Calculated properties

Q: What does r2SCAN meta-GGA give for tetragonal In2GaBP4 (No. 121)?
A: The single-crystal elastic constant C33 is 150.0 GPa, the single-crystal elastic constant C44 is 64.92 GPa, the ν_VRH is 0.253, the estimated Vickers hardness (empirical correlation) is 7.854 GPa, the longitudinal sound velocity vl (polycrystalline) is 5.947 km s⁻¹ and the S-wave velocity of the polycrystalline material is 3.418 km s⁻¹.

Task: estimate the HSE06 hybrid DFT result for LiAgAlInS4 (I-4).
Answer: single-crystal elastic constant C33 67.31 GPa, single-crystal elastic constant C44 29.31 GPa, ν_VRH 0.320, longitudinal sound velocity vl (polycrystalline) 4.656 km s⁻¹, S-wave velocity of the polycrystalline material 2.394 km s⁻¹ and θD^el 284.4 K

Q: What does AM05 give for tetragonal Mg4SSe2Te (No. 121)?
A: The single-crystal elastic constant C33 is 56.38 GPa, the single-crystal elastic constant C44 is 22.07 GPa, the ν_VRH is 0.347, the longitudinal sound velocity vl (polycrystalline) is 4.570 km s⁻¹, the S-wave velocity of the polycrystalline material is 2.214 km s⁻¹ and the θD^el is 245.2 K.

Q: What does GGA-PBEsol give for tetragonal Sc4BiSe3 (No. 139)?
A: The single-crystal elastic constant C33 is 198.6 GPa, the single-crystal elastic constant C44 is 24.06 GPa, the ν_VRH is 0.282, the longitudinal sound velocity vl (polycrystalline) is 4.740 km s⁻¹, the S-wave velocity of the polycrystalline material is 2.610 km s⁻¹ and the θD^el is 311.8 K.

Task: estimate the HSE03 result for MgY2S3 (P-3m1).
Answer: single-crystal elastic constant C33 136.8 GPa, single-crystal elastic constant C44 61.38 GPa, ν_VRH 0.273, longitudinal sound velocity vl (polycrystalline) 6.023 km s⁻¹, S-wave velocity of the polycrystalline material 3.366 km s⁻¹ and θD^el 411.3 K

Q: What does GGA-PBEsol give for hexagonal ZnCN2 (No. 194)?
A: The single-crystal elastic constant C33 is 414.2 GPa, the single-crystal elastic constant C44 is 6.47 GPa and the ν_VRH is 0.393.

Q: What does HSE06 hybrid DFT give for trigonal Pb4Mg2Se5Te (No. 164) (on the lattice of Pb4Cd2Se5Te)?
A: The single-crystal elastic constant C33 is 79.70 GPa, the single-crystal elastic constant C44 is 34.34 GPa, the ν_VRH is 0.264, the longitudinal sound velocity vl (polycrystalline) is 3.467 km s⁻¹, the S-wave velocity of the polycrystalline material is 1.964 km s⁻¹ and the θD^el is 214.2 K.

Task: estimate the GGA-PBEsol result for tetragonal Ta3Cr4 (No. 139).
Answer: single-crystal elastic constant C33 407.9 GPa, single-crystal elastic constant C44 61.68 GPa, ν_VRH 0.348, longitudinal sound velocity vl (polycrystalline) 5.228 km s⁻¹, S-wave velocity of the polycrystalline material 2.521 km s⁻¹ and θD^el 350.8 K